First-principles data

When the reaction HfCp(NMe2)3 → C11H22HfN3* + H* (by C-H scission; HfCp(NMe2)3 = (cyclopentadienyl)tris(dimethylamido)hafnium) at a full inhibitor layer of butanoic acid (bound by nPrCOOH → C4H7O* + O* + ½ H2; 4.0 per nm²), less one molecule per cell, on W(110) (clean surface) (1.48 nm² of surface per supercell) is calculated with r2SCAN+rVV10, the qB(reacting W, TS) from Bader charge analysis is 0.53 e, the qB(reacting C, TS) from Bader charge analysis is -0.45 e and the qB(reacting H, TS) from Bader charge analysis is -0.07 e.